Simulation summary

AlScZn$_{3}$O$_{6}$ (R3m, No. 160)
functional: r2SCAN
magnetic moment per atom: 0.0 μ_B/atom

Bi$_{2}$GeTe$_{4}$ (R$\bar{3}$m, No. 166), start: HSE06
functional: G₀W₀@HSE06 with spin-orbit coupling
classification margin from one-shot GW: 0.17 eV
signed inversion gap at the G0W0 level (negative when bands are inverted): -0.26 eV

Ta7Mo (P4/mmm)
functional: r²SCAN+rVV10
magnetic moment per atom: 0.0 μ_B/atom

V$_{3}$Sr$_{5}$O$_{13}$ (P6$_{3}$/m, No. 176)
functional: r2SCAN
E$_{f}$: -3.0 eV per atom